Calculated properties

According to r2SCAN meta-GGA, monoclinic W2NbZrC2 (Pm) has a mean distance from the Zr site to its 3 nearest neighbours of 2.278 Å.